Computed values

With DFT-r2SCAN, we obtain for B bound to a monovacancy in tetragonal Ta [No. 136] (the lowest of the inequivalent Ta sites, equilibrium vacancy concentration, 1 bar each of B2H6 and H2, compound formation suppressed) (remark: not checked against measurements) a base-10 logarithm of the solid solubility of boron at 100 °C in atoms per matrix atom of -6.0.
With r²SCAN+rVV10 on rescaled r²SCAN geometries, we obtain for the B_i defect in cubic ZrN [No. 225] (B on the N site with the host atom pushed off it, p(B2H6) = p(H2) = 1 bar, assuming no compound formation) (remark: not checked against measurements) a base-10 logarithm of the solid solubility of boron at 100 °C in atoms per matrix atom of -40.8, a base-10 logarithm of the solid solubility of boron at 400 °C in atoms per matrix atom of -20.1 and a base-10 logarithm of the solid solubility of boron at 800 °C in atoms per matrix atom of -10.4.